compound & symmetry & case & functional & result & experiment \\
\hline
trigonal ZnCdMg2O4 & P3m1, no. 156 & - & r2SCAN & theoretical band-gap energy 1.25 eV & - \\
tetragonal PbSnMo6 & P4/mmm, no. 123 & - & PET-MAD-S 1.6 (machine-learned potential) & C44 81.42 GPa; ν (Hill average) 0.357; longitudinal sound velocity vl (polycrystalline) 5.066 km s⁻¹; shear sound speed (polycrystalline) 2.390 km s⁻¹; Debye temperature derived from elastic moduli 311.8 K & - \\
monoclinic Cd4BeMgS6 & Cm, no. 8 & - & PET-MAD-S 1.6 (machine-learned potential) & lowest q = 0 optical phonon frequency ν_opt (minus sign if imaginary) 49.34 cm^-1 & - \\
tetragonal Nb2LaSi2C & P4/mmm, no. 123 & - & MACE-MPA-0 (machine-learned potential) & VRH shear modulus G 74.75 GPa; E_VRH 192.4 GPa; C11 306.3 GPa; C12 122.6 GPa; C13 88.03 GPa; C33 192.3 GPa & - \\
hexagonal Hg2U & P6/mmm, no. 191 & biaxially strained by +3.6% in the (0001) plane, cell otherwise fixed & PBEsol+SOC & density of states N(E) averaged over approximately EF ± 0.2 eV 1.638 states/eV per atom; maximum atom-resolved spin moment 2.784 μ_B; maximum absolute local orbital moment 2.085 μ_B & - \\
tetragonal AlIn2YP4 & I4/mmm, no. 139 & - & r2SCAN & formation enthalpy -0.52 eV per atom & - \\
SrInSn4 & Immm & - & LDA & optical reflectivity at a wavelength of 589 nm 73.36 %; refractive index at 589 nm 2.220; k (589 nm) 4.793; refractive index at 193 nm 0.456; k (193 nm) 1.935 & - \\
Rb4RuO4 & C2/m & - & r2SCAN & total magnetic moment per atom 0.22 μ_B/atom & - \\
Co2Cu2NiAl5 & P-1 & - & HSEsol & density of states N(E) averaged over approximately EF ± 0.4 eV 0.326 states/eV per atom & - \\
cubic RhPbRbF6 & F-43m, no. 216 & under 2 GPa & HSE06 & theoretical band-gap energy 4.19 eV & - \\
tetragonal Ta2O5 & I4/mmm, no. 139 & - & r2SCAN0 & theoretical band-gap energy 3.59 eV & Ta2O5 (phase not stated): band gap 4.2 eV (300 K) \\
monoclinic AsSeCl & P21/m, no. 11 & - & HSE06+D3(BJ) & optical absorption threshold at 10 per micron 2.803 eV; optical reflectivity at a wavelength of 589 nm 29.56 %; refractive index at 589 nm 3.381; k (589 nm) 0.088; refractive index at 193 nm 1.174; k (193 nm) 2.622 & - \\